Computed values

At the r²SCAN+rVV10 level, interstitial B at the coincidence interface of tetragonal MoSi2(110) with two sheets of graphene (most stable interstitial site, one solute atom per 0.71 nm², matched at 4:13 surface cells, rotated by 13.9°, graphene strained by 2.1% and 1.8%) (remark: not checked against measurements; an idealized interface, with no sites tried inside the graphene) shows a segregation energy relative to an interstitial site in bulk MoSi2 (negative = favourable) of -1.84 eV. According to HSE06 on r²SCAN geometries, an In atom (neighbours O at 2.05, 2.06, 2.16 and 2.25 Å; nearest metal In at 3.15 Å; 2.19 Å from the defect) at an O vacancy (charge +1; the missing O was bonded to 2 In and 1 Zn; nearest metals In at 1.9 Å, In at 2.2 Å, Zn at 2.5 Å, Ga at 3.4 Å and Ga at 3.6 Å) in glassy InGaZnO4 (remark: a learned potential made the glass; this form is never the stable one in HSE06) has an atomic s spin population ρs in the PAW sphere of 0.037 electrons, a p-orbital spin population in the atom's PAW sphere of 0.035 electrons and a local d spin magnetization in the PAW sphere of 0.006 electrons. At the r²SCAN+rVV10 level, an inhibitor layer of trimethoxy(propyl)silane (bound by Si(nPr)(OMe)3 + H* → SiC5H13O2* + CH4O) on hydroxylated m-ZrO2(-111) surface (4.5 bridging OH/nm²) (1.33 nm² cell, 0.8 molecules per nm²) (remark: sensitive to the site) shows a θ_vdW of 0.33, a maximum pinhole diameter of 6.7 Å and an average adsorbate height above the surface (to the top atom of each molecule) of 4.1 Å. At the r2SCAN level, an O atom (neighbours Ga at 1.83 Å (which has 4 O), Ga at 1.84 Å (3 O), Zn at 1.95 Å (4 O); 2.42 Å from the defect) at an O vacancy (charge +1; the missing O was bonded to 2 In and 1 Ga; nearest metals Ga at 1.8 Å, In at 2.5 Å, In at 2.5 Å, Zn at 2.9 Å and Ga at 3.0 Å) in amorphous mixed oxide of indium, gallium and zinc in the atomic proportions 2:3:1 (remark: a learned potential made the glass; it may ionize in a larger cell; this form is never the stable one in HSE06) shows an atomic s spin population ρs in the PAW sphere of 0.011 electrons and a p-orbital spin population in the atom's PAW sphere of 0.044 electrons. At the r²SCAN ΔSCF on r²SCAN+rVV10 geometries level, an F atom (bonded to 3 Mo of the surface; one of 3 alike) of the adsorbed product of the step WF4* → WF3* + F* (earlier: WF6 dissociates at its bond to F, then the fragment gives F to the face) on clean Mo(110) (coverage 0.89 per nm²) (remark: its lab check passed, but had no case like this; the product may have lower forms) shows an EB(F 1s) (EF = 0, calibrated to one experimental line) of 684.60 eV. According to r²SCAN+rVV10 with HSE06 band edges, a Fe atom occupying a Ge lattice site in α-germanium telluride in R3m (remark: this method missed its lab check on levels) has a ZPL energy for hole capture by the -1 charge state of 0.49 eV, a structural relaxation energy after a defect of charge -1 captures a hole of 0.05 eV and a full width at half maximum of the emission band at 300 K for hole capture at charge -1 of 0.12 eV. According to r2SCAN, N replacing O, with added F, close to the interface of the a-SiO2/a-InGaZnO4 heterostructure, model no. 2 (3.5 Å into the amorphous InGaZnO4 from interface 1) (remark: one site in one model; one charge is only metastable; the glass itself may hold the carrier; includes a wider rearrangement of the stack; an unsure charge correction; the same calculation in HSE06 missed its lab check) has a (+3/+2) charge transition level above the VBM of amorphous InGaZnO4 of 1.62 eV. At the HSE06 level, the Si3≡Si• center with its central Si replaced by B near the interface between HfO2 and Si(001) (0.6 Å into the Si from interface 1, the upper (001) face of Si against HfO2) (remark: one site in one model) shows a spin-only total magnetic moment of the supercell, charge state -2 of 0.00 μB, a minimum bond length at the B atom (B–Si bond), charge state -2 of 1.984 Å and an atomic charge of B in the intrinsic atomic orbital basis, charge state -2 of -0.87 e. According to B3LYP-D4/C-PCM, the aqueous oxidation of the Si-H bond of Si(NH2)3-H (a cluster model of hydrogen-rich nitride or polysilazane) by HO2⁻ (3 further explicit waters, etchant at 1 mol/L, multistep oxidation) (remark: this method missed its lab check) has a Gibbs free energy increase at 25 °C between the two points that define the ωB97M-V barrier of 60.7 kJ/mol. According to transition-state theory with Eckart tunneling on PBE0-D3(BJ)//ωB97X-D3(BJ), the gas-phase formation of SnCl3I and SiH2ClI from SnCl4 and SiH2I2 via ligand exchange (remark: not checked against measurements) has a log10 k at 100 °C (high-pressure limit, k in cm³ molecule⁻¹ s⁻¹) of -27.0, a log10 k at 200 °C (high-pressure limit, k in cm³ molecule⁻¹ s⁻¹) of -24.5, a log10 k at 300 °C (high-pressure limit, k in cm³ molecule⁻¹ s⁻¹) of -22.8 and a log10 k at 400 °C (high-pressure limit, k in cm³ molecule⁻¹ s⁻¹) of -21.5. According to r²SCAN ΔSCF, a complex of a F atom occupying an O lattice site and a Zr atom occupying a Si lattice site in low quartz (silica) (charge +1, atom: F with 1 Si at 1.59 Å, part of the defect) (remark: such values missed their lab check, which had only other elements) has a F 1s core-level binding energy shift relative to substitutional F on the O site in charge state +1 of -3.25 eV, an initial-state term of ΔEB(F 1s) (reference: F on the O site, defect charge +1) of -3.47 eV and a final-state component of the F 1s CLS (vs. F_O with q = +1) of 0.22 eV. According to PBEsol ΔSCF on r²SCAN+rVV10 geometries, a C atom (in CH3; bonded to 3 H, and to Si of the surface) of reacted AlMe3 (split into C2H6Al (on Ni and Si) and CH3 (on Si)) on bare (010) surface of NiSi (space group Pnma, b < a and b < c) (coverage 0.89 per nm²) (remark: its lab check passed, but had no case like this; the thin slab distorts; the surface is metastable, as it has a lower form; other products may be lower) has an EB(C 1s) (EF = 0, calibrated to one experimental line) of 283.61 eV.